Simulation summary

Q: What does HSE06 give for a carbon substitutional on magnesium (C(Mg)) in MgO (magnesia) [Fm-3m] (charge +2, C relaxed off the site)?
A: The on-site force constant of C (softest direction) is 23.6 eV/Å², the on-site force constant of C (intermediate direction) is 72.7 eV/Å² and the on-site force constant of C (stiffest direction) is 72.7 eV/Å².

Task: estimate the HSE06 result for a carbon interstitial (C(i)) in zinc-blende boron phosphide [F-43m] (charge +1, 1 unpaired electron) (remark: from a small supercell, whose images affect the defect strongly).
Answer: on-site force constant of C (softest direction) 5.7 eV/Å², on-site force constant of C (intermediate direction) 36.0 eV/Å² and on-site force constant of C (stiffest direction) 45.2 eV/Å²

Task: estimate the HSE06 result for C on In's site in zinc-blende InP [F-43m] (neutral, 1 unpaired electron, C relaxed off the site).
Answer: on-site force constant of C (softest direction) 3.8 eV/Å², on-site force constant of C (intermediate direction) 18.5 eV/Å² and on-site force constant of C (stiffest direction) 18.5 eV/Å²

Task: estimate the PBEsol result for a carbon interstitial (C(i)) in diamond-cubic germanium [Fd-3m] (charge +1, 1 unpaired electron) (remark: rough, as its electronic state depends on the k-points; the host's gap nearly or wholly closes in this functional; the force constants are rough; sensitive to a small gap between the defect's levels).
Answer: on-site force constant of C (softest direction) 1.7 eV/Å², on-site force constant of C (intermediate direction) 20.7 eV/Å² and on-site force constant of C (stiffest direction) 23.0 eV/Å²

Task: estimate the r2SCAN result for a carbon substitutional on oxygen (C(O)) in monoclinic hafnium dioxide [P2_1/c] (threefold O site, charge -2).
Answer: on-site force constant of C (softest direction) 5.2 eV/Å², on-site force constant of C (intermediate direction) 21.8 eV/Å² and on-site force constant of C (stiffest direction) 40.5 eV/Å²

Task: estimate the HSE06 result for 4H-silicon carbide [P6_3mc] (4H polytype, hexagonal (h) C site).
Answer: on-site force constant of C (softest direction) 25.8 eV/Å², on-site force constant of C (intermediate direction) 26.3 eV/Å² and on-site force constant of C (stiffest direction) 26.3 eV/Å²

Q: What does HSE06 give for a carbon substitutional on phosphorus (C(P)) in cubic aluminium phosphide (charge -1)?
A: The on-site force constant of C (in any direction) is 16.2 eV/Å².

Q: What does HSE06 give for a carbon substitutional on silicon (C(Si)) in zinc-blende GeSi (ordered model, neutral)?
A: The on-site force constant of C (in any direction) is 13.3 eV/Å².

Q: What does r2SCAN give for a carbon interstitial (C(i)) in α-aluminium oxide (charge +4)?
A: The on-site force constant of C (softest direction) is 23.8 eV/Å², the on-site force constant of C (intermediate direction) is 72.8 eV/Å² and the on-site force constant of C (stiffest direction) is 72.8 eV/Å².

Q: What does PBEsol give for a carbon substitutional on oxygen (C(O)) in bixbyite indium sesquioxide [Ia-3] (charge +4, C relaxed off the site, like an interstitial beside a vacancy) (remark: rough, as an atom is too loosely held to be harmonic)?
A: The on-site force constant of C (softest direction) is 7.5 eV/Å², the on-site force constant of C (intermediate direction) is 45.4 eV/Å² and the on-site force constant of C (stiffest direction) is 56.0 eV/Å².

Q: What does PBEsol give for a carbon substitutional on gallium (C(Ga)) in cubic gallium(III) phosphide (charge +1)?
A: The on-site force constant of C (in any direction) is 12.1 eV/Å².

Q: What does PBEsol give for a carbon substitutional on indium (C(In)) in zinc-blende indium(III) arsenide (charge +1) (remark: from a small supercell, whose images affect the defect strongly; the host's gap nearly or wholly closes in this functional)?
A: The on-site force constant of C (in any direction) is 9.5 eV/Å².

Task: estimate the HSE06 result for a carbon interstitial (C(i)) in diamond cubic silicon (neutral) (remark: rough, as its electronic state depends on the k-points; rough, as an atom is too loosely held to be harmonic).
Answer: on-site force constant of C (softest direction) 1.4 eV/Å², on-site force constant of C (intermediate direction) 30.7 eV/Å² and on-site force constant of C (stiffest direction) 34.0 eV/Å²

Q: What does PBEsol give for a carbon substitutional on boron (C(B)) in BN (boron nitride) [F-43m] (neutral, 1 unpaired electron)?
A: The on-site force constant of C (softest direction) is 19.7 eV/Å², the on-site force constant of C (intermediate direction) is 44.1 eV/Å² and the on-site force constant of C (stiffest direction) is 44.1 eV/Å².

Q: What does HSE06 give for a carbon substitutional on aluminum (C(Al)) in zinc-blende aluminum arsenide [F-43m] (charge +1)?
A: The on-site force constant of C (in any direction) is 12.5 eV/Å².

Task: estimate the r2SCAN result for a carbon substitutional on arsenic (C(As)) in zinc-blende gallium(III) arsenide (charge -1).
Answer: on-site force constant of C (in any direction) 14.4 eV/Å²